AlN(10-10), with one F on each top Al and one H on each top N, N atom (bonded to 2 C and Hf, and to Al of the surface) of intact adsorbed Hf(NMe2)4, coverage 1.08 per nm²
functional: r²SCAN+rVV10
shortest bond length N-C: 1.47 Å
longest bond length N-C: 1.48 Å
bond length N-Hf: 2.27 Å
bond length N-Al (to the surface): 2.16 Å
height above the adsorbate-free surface's top heavy atom: 0.7 Å

GaN(10-10), with one NH2 on each top Ga and one H on each top N, N atom (in C6H18HfN3; bonded to 2 C and Hf; one of 3 alike) of the adsorbed product of the step N-H* + Hf(NMe2)4 → N-Hf(NMe2)3* + HNMe2, coverage 1.01 per nm²
functional: r²SCAN+rVV10
remark: the product may have lower forms
shortest bond length N-C: 1.45 Å
longest bond length N-C: 1.46 Å
bond length N-Hf: 2.12 Å
height above the adsorbate-free surface's top heavy atom: 1.9 Å

bare Ge(100), with buckled dimers (p(2×2)), N atom (bonded to 2 C and Hf) of intact adsorbed HfCp(NMe2)3, coverage 0.78 per nm²
functional: r²SCAN+rVV10
remark: partly dissociated, with a bond stretched by over 18%
shortest bond length N-C: 1.45 Å
longest bond length N-C: 1.46 Å
bond length N-Hf: 2.08 Å
height above the adsorbate-free surface's top heavy atom: 3.3 Å

hydroxylated monoclinic ZrO2(-111), with 4.5 bridging OH per nm², N atom (in C4H13N2Si; bonded to 2 C and Si, and to Zr of the surface) of the adsorbed product of the step O-H* + SiH(NMe2)3 → O-SiH(NMe2)2* + HNMe2, coverage 0.75 per nm²
functional: r²SCAN+rVV10
remark: the product may have lower forms
shortest bond length N-C: 1.47 Å
longest bond length N-C: 1.48 Å
bond length N-Si: 1.80 Å
bond length N-Zr (to the surface): 2.50 Å
height above the adsorbate-free surface's top heavy atom: 1.3 Å